r2SCAN+rVV10 run on TiAlN₂(001) [rock salt (100)] on Mo₃B₂(201) finished: work of separation = 2.98 J/m², shortest distance across = 1.58 Å, contact potential = -3.08 eV
r2SCAN+rVV10 run on P-4m2 AlInP2(100) [zincblende (110)] on Pnma SrZrO3(001) finished: work of separation = 1.90 J/m², shortest distance across = 1.78 Å, interface dipole = 2.23 eV